r2SCAN+rVV10 run on BaSrNiGa (space group No. 160) finished: ρ × λ (worst axis) = 45.4 ×10⁻¹⁶ Ω m²
r2SCAN+U run on Na2Ca2NpO6 (space group C2/m) finished: absolute value of eQV_zz/h at the calcium nucleus = 3.18 MHz, highest nuclear quadrupole resonance frequency of calcium = 0.682 MHz
DFT (r2SCAN) run on YCoNiSi2 (space group No. 119) finished: CIELAB lightness L* = 70, CIELAB a* (+ red, − green) = 8, CIELAB yellow-blue coordinate b* = 4, CIE 1976 a,b chroma = 9
DFT (r2SCAN) run on TiTa14Ru (space group No. 65) finished: density of states at the Fermi level with spin-orbit coupling = 1.12 per eV per atom, binding energy per atom relative to free atoms (SOC included) = 7.31 eV/atom
r2SCAN+rVV10 shifted to the HSE06 gap run on K2CaMgBr6 (space group No. 14) finished: threshold energy for direct absorption of 1 per micrometer = 5.71 eV, calculated E_onset − Eg = 0.02 eV, threshold energy for direct absorption of 10 per micrometer = 6.20 eV, optical absorption coefficient for vertical transitions at a wavelength of 589 nm = 0.00 per μm, theoretical maximum power conversion efficiency of a 0.5 μm thick solar cell from direct absorption = 0.0 %
DFT (r2SCAN) run on Ca2Au3ZnGe4 (space group No. 115) finished: absolute value of eQV_zz/h at the zinc nucleus = 7.83 MHz, highest nuclear quadrupole resonance frequency of zinc = 2.35 MHz
DFT (r2SCAN) run on BaNb2O3(PO4)2 (space group R-3c) finished: O 2p orbital occupancy per atom = 5.0, DOS-weighted average of E − E_VBM over occupied O 2p states = -2.54 eV
DFT (r2SCAN) run on RbNH2SO3 (space group Pbca) finished: S 3p orbital occupancy per atom = 1.3, DOS-weighted average of E − E_VBM over occupied S 3p states = -6.01 eV, O 2p orbital occupancy per atom = 4.9, DOS-weighted average of E − E_VBM over occupied O 2p states = -2.49 eV
DFT (r2SCAN) run on Mn3NiAl4 (space group No. 123) finished: saturation magnetization = 0.33 T, degree of spin polarisation at the Fermi energy = -1 %
hybrid DFT (HSE06) run on Na2MoF5 (space group No. 15) finished: maximum absolute site-projected moment within Mo spheres = 1.72 Bohr magnetons
DFT (r2SCAN) run on SrCu2Ga5 (space group No. 71) finished: imaginary part of the interband dielectric function at 0.5 eV = 50, imaginary part of the interband dielectric function at 0.75 eV = 47, imaginary part of the interband dielectric function at 1 eV = 42, imaginary part of the interband dielectric function at 1.25 eV = 36, imaginary part of the interband dielectric function at 1.5 eV = 40, imaginary part of the interband dielectric function at 2 eV = 33
DFT (r2SCAN) run on LaY2Co2B2N3 (space group No. 139) finished: C11 = 296 GPa, C12 = 130 GPa, C13 = 117 GPa, C33 = 283 GPa, C44 = 90.3 GPa, C66 = 125 GPa